Computed values

PBEsol predicts that WTaGeSi3 (space group P4mm) (+2.25% shear strain between [100] and [001]) has a total density of states (TDOS) at EF of 0.224 states/eV per atom, an elastic strain energy of 4.507 meV atom⁻¹ and a τ of 4.481 GPa. PBE+D3(BJ) gives SnSSe (space group P3m1) (+1.6% biaxial strain in the (0001) plane) a lattice strain Δd/d0 of the (0001) planes of -1.395 %. HSE06@PBE predicts that an isolated sheet of Bi3SbTe6 (uniaxial strain εxx = +2%, x ∥ shortest lattice vector) has an ionization energy of 5.6 eV. PBEsol gives BaSrZr2O6 (space group Fm-3m) (-2.4% biaxial strain in the (001) plane) a calculated direct band gap of 3.220 eV. PBE predicts that O5TiW (space group No. 9) (ε_biax = +1.6% in the (100) plane) has an orientationally averaged effective hole mass (harmonic average) of 3.247 m_e, an elastic strain energy of 3.569 meV atom⁻¹ and an average in-plane normal stress (+ tensile, − compressive) of 3.271 GPa. PW91 gives SnGe2STe2 (space group Cm) a calculated energy band gap of 0.6 eV. PBEsol gives iron orthotantalate (space group No. 22) (ε_[100] = -1.6%, uniaxial) a net magnetization of 0.0 μB per atom. PBE+D3(BJ) predicts that HfTaSSe3 (space group P3m1) has a C33 of 54.43 GPa, a C44 of 18.24 GPa and a VRH Poisson's ratio of 0.203. HSE06@PBE predicts that 4H-carborundum (space group No. 186) (initial space group P63mc, form 2) has a calculated direct band gap of 4.421 eV. Experiment gives SiC (3C, F-43m) a smallest direct gap of 6.0 eV (298 K). PBE predicts that RbScHf2O6 (space group Amm2) (at 5 GPa) has a mean atomic volume of 14 A^3/atom. LDA gives β-tritin tetranitride (remark: doubtful: the gap is so narrow that the bands may be inverted) a CBM effective mass of 0.09 m_e. PBE predicts that Fe2CoZn (space group P4/mmm) (on the lattice of Fe2CoAl) has an incompressibility of 167 GPa. rev-vdW-DF2 predicts that PbTiO2S (space group P4/mmm) (on the lattice of PbHfO2S) has a calculated energy band gap of 0.5 eV. r²SCAN gives Hg4SSeTe2 (space group No. 156) (ε_[0001] = +0.8%, uniaxial) an a of 4.460 angstrom, a length of lattice vector c of 29.53 angstrom, a crystallographic density Dx of 7.631 g/cm3, an average nearest-neighbor distance of 2.707 angstrom, a min. Se–1NN distance of 2.692 angstrom and a maximum first-shell Se–neighbour separation r_max of 2.719 angstrom. MACE-MPA-0+D3(BJ) (machine-learned potential) gives Al4SSeTe2 (space group No. 156) (under 2 GPa pressure) (remark: without LO-TO splitting) a top zone-centre optical mode of 416 cm⁻¹. r²SCAN+rVV10 gives Ga2SeS (space group P-6m2) a calculated direct band gap of 1.422 eV. LDA gives MnP-type WP (space group Pnma) (+1% uniaxial strain along [100], other dimensions held) a N(E) within ~0.2 eV of EF of 0.436 states/eV per atom. LAK predicts that As4Ru (space group No. 14) (ε_biax = -1% in the (100) plane) has a calculated energy band gap of 0.4 eV. LDA predicts that α-pentatantalum trisilicide (space group No. 140) (ε_biax = +0.5% in the (001) plane) has a calculated energy band gap of 0.0 eV. Experiment gives unstrained Ta5Si3 (I4/mcm) a band gap of 0 eV (metallic, no gap). PBEsol predicts that HfN3TiV (space group No. 164) (ordered P-3m1 structure with 0% unlike-atom pairs) has a mean atomic volume of 10 A^3/atom. GFN1-xTB (tight binding) predicts that Ge7Si (space group No. 25) has a mean atomic volume of 24 A^3/atom. PW91 predicts that AgC6 (space group No. 191) has a calculated energy band gap of 0.0 eV. PBE gives Ga2NTe (space group R-3m) an enthalpy of formation of 0.3 eV/atom. r²SCAN predicts that CuFeNi4O8 (space group No. 216) has a net magnetization of 0.1 μB per atom.